(2×1)-reconstructed Si₀.₅Ge₀.₅(100) surface with one H bonded to each dimer atom and 2.4 HCl per nm² added afterward, recoil ejection of GeH2 from the surface, 6.415 eV center-of-mass recoil of GeH₂ along the outward normal, with its Ge atom 3.18 Å below the highest atom and 2 Ge-Si bonds to the substrate, cell area 1.22 nm², T = 0 K, one trajectory; r2SCAN molecular dynamics; maximum pull-back force F_max(GeH₂): 3.43 eV/Å; Δz of GeH₂ at F_max: 1.15 Å; polar angle of the GeH₂ flight direction upon escape from the surface: 14 deg; tangential translational energy of the GeH₂ fragment as it breaks free of the surface: 0.01 eV; kinetic energy of GeH₂ in its center-of-mass frame as it clears the surface: 0.20 eV; slab kinetic energy at the moment of GeH₂ escape: 1.07 eV